Within r2SCAN meta-GGA, Ta incorporated on the Zr sublattice (Ta_Zr) in MnTi4Zr (C2/m, #12) (16.7% Ta-doped) is found to have a unit cell dimension a of 9.594 Å, a lattice parameter b of 4.477 Å, a unit-cell edge length c of 5.525 Å, an average distance from the dopant site to its 14 nearest neighbors of 2.950 Å and a relative change in volume per atom of -1.004 %. Sn5Ge3Si4 (P1, #1) was studied in r2SCAN meta-GGA, where its unit cell dimension a equals 4.210 Å, its lattice parameter b equals 7.321 Å and its unit-cell edge length c equals 11.18 Å. Within r2SCAN meta-GGA, AlNiPtLa (R3m, #160) is found to have a unit cell dimension a of 4.261 Å and a unit-cell edge length c of 15.15 Å. Within r2SCAN meta-GGA, S substituting for N (next to 3 Mo and 2 Zr) in ZrMoN2 (P-6m2) (1 in 16) is found to have a unit cell dimension a of 3.673 Å, a unit-cell edge length c of 4.532 Å, an average distance from the dopant site to its 5 nearest neighbors of 2.417 Å and a relative change in volume per atom of 3.300 %. Fe substituting for Rh in RhCu2 (P-3m1) (1 in 9) was studied in r2SCAN meta-GGA, where its unit cell dimension a equals 2.606 Å, its unit-cell edge length c equals 6.294 Å, its average distance from the dopant site to its 12 nearest neighbors equals 2.601 Å and its relative change in volume per atom equals -0.526 %. Within r2SCAN+D3(BJ), Pt5Se9Te (P3m1, #156) is found to have a unit cell dimension a of 3.762 Å and a unit-cell edge length c of 26.11 Å. Se incorporated on the P sublattice (Se_P) in Ti4N2PSb (P-6m2, #187) (1 out of 4) was studied in r2SCAN meta-GGA, where its unit cell dimension a equals 3.219 Å, its unit-cell edge length c equals 11.96 Å, its average distance from the dopant site to its 6 nearest neighbors equals 2.570 Å and its relative change in volume per atom equals 0.842 %. Si incorporated on the As sublattice (Si_As) (site 5 of 6) in AlIn7As8 (Pmm2, #25) (6.25% Si-doped) was studied in r2SCAN meta-GGA, where its unit cell dimension a equals 4.248 Å, its lattice parameter b equals 8.539 Å, its unit-cell edge length c equals 12.20 Å, its average distance from the dopant site to its 4 nearest neighbors equals 2.590 Å and its relative change in volume per atom equals -0.195 %. Within r2SCAN meta-GGA, SnCd4S5 (I4/mmm, #139) is found to have a unit cell dimension a of 3.918 Å and a unit-cell edge length c of 27.46 Å. Nb4C2SiGe (P-6m2, #187) was studied in r2SCAN meta-GGA, where its unit cell dimension a equals 3.248 Å and its unit-cell edge length c equals 12.38 Å. Within r2SCAN meta-GGA, Ge incorporated on the P sublattice (Ge_P) in wurtzite-derived Zn2PN3 (1 out of 6) is found to have a unit cell dimension a of 9.376 Å, a lattice parameter b of 5.473 Å, a unit-cell edge length c of 4.973 Å, an average distance from the dopant site to its 4 nearest neighbors of 1.837 Å and a relative change in volume per atom of 1.844 %. Cd incorporated on the Zn sublattice (Cd_Zn) in ZnCuNiSr (R3m, #160) (1 out of 8) was studied in r2SCAN meta-GGA, where its unit cell dimension a equals 4.218 Å, its unit-cell edge length c equals 15.70 Å, its average distance from the dopant site to its 6 nearest neighbors equals 2.540 Å and its relative change in volume per atom equals 1.448 %.